Simulation summary

compound & space group & case & functional & remark & result \\
\hline
gas-phase reaction SbH2Cl → SbH2 + Cl & - & - & PBE0-D3(BJ) & - & Sb-Cl distance to the leaving ligand in the reactant 2.357 Å; total Wiberg-Mayer bond order to the leaving ligand 0.85; relaxed force constant of the bond that breaks 213 N/m; Bader charge on the leaving ligand in the reactant -0.56 e; electronic dissociation energy to unrelaxed fragments 326 kJ/mol \\
gas-phase protolysis Pt(MeCp)(CH3)3 + H2O2 → Pt(MeCp)(CH3)2(OOH) + CH4 & - & - & transition-state theory with Eckart tunneling on ωB97M-V//ωB97X-D3(BJ) & this method missed its lab check on rates & log10 of the rate constant in cm³ molecule⁻¹ s⁻¹ (100 °C, high-pressure limit) -38.0; log10 of the rate constant in cm³ molecule⁻¹ s⁻¹ (200 °C, high-pressure limit) -33.2; log10 of the rate constant in cm³ molecule⁻¹ s⁻¹ (300 °C, high-pressure limit) -30.0; log10 of the rate constant in cm³ molecule⁻¹ s⁻¹ (400 °C, high-pressure limit) -27.7 \\
titanium nitride & Fm-3m & Ni dissolved, chemical potentials bounded by the elemental phases or spontaneous vacancy formation, competing compounds not considered & PBEsol on r²SCAN geometries & not checked against measurements & equilibrium activation energy of diffusion as an interstitial, from its most stable site (Ti-rich) 4.74 eV; equilibrium activation energy of diffusion as an interstitial, from its most stable site (N-rich) 6.08 eV \\
bare W(110) & - & C atom (bonded to H and 2 C, and to W of the surface) of intact adsorbed acetylacetone (enol), coverage 0.88 per nm² & r²SCAN ΔSCF on r²SCAN+rVV10 geometries & not checked against measurements & core-level C 1s binding-energy shift (relative to C bonded to H and 2 C in gaseous Hacac, after adding the adsorbate-free surface's work function) -1.14 eV; initial-state part of the C 1s shift (relative to C bonded to H and 2 C in gaseous Hacac, after adding the adsorbate-free surface's work function) 1.77 eV; final-state (screening) part of the C 1s shift (relative to C bonded to H and 2 C in gaseous Hacac, after adding the adsorbate-free surface's work function) -2.91 eV \\